compound	space group	system	functional	remark	result
CsInI2	P-3m1	-	PET-OMAD-S (machine-learned potential)	-	volume 46.7 Å³ per atom
ScHO2	Cmc21	sheet, 2-layer-thick film	HSEsol	-	computed smallest direct gap 5.531 eV
B27 titanium monosilicide	-	-	GGA-PBEsol	-	density of states within about 0.2 eV of the Fermi level 0.314 states/eV per atom
Ta4MoWC2N4	Cm	-	r²SCAN	-	density of states within about 0.4 eV of the Fermi level 0.165 states/eV per atom; energy of mixing from Ta2WCN2 and Ta2MoCN2 in the Pm structure -1.115 meV/atom
boron nitride	-	substitutional O impurity at the N site in a sheet, 1 out of 16	HSE06	doubtful	net spin moment of the cell 0.000 μB
ordered AlP0.8As0.2	Imm2	(100)-oriented surface, 7.8 Å thin film	SCAN	-	ionization energy 5.96 eV
Ti4InC2Sb	P-6m2	neutral Ti monovacancy (site 2 of 2), 32-atom simulation cell, with respect to the elemental phases	RPBE	doubtful: it includes the strain energy of another functional's geometry	formation energy 4.34 eV
wurtzite zinc sulfide	-	substitutional Ga impurity at the Zn site, x_Ga = 5.56%	GGA-PBEsol	doubtful: the moment doesn't fit the electron count, so bands are partly filled on this k-mesh	net spin moment of the cell 0.778 μB; largest spin moment on one atom 0.178 μB